First-principles data

We ran HSE on a two-dimensional (2D) nanosheet of Tl5InI6 (remark: doubtful: it includes the strain energy of another functional's geometry) and found that its energy of mixing from InI and TlI as such sheets is 0.599 meV/atom.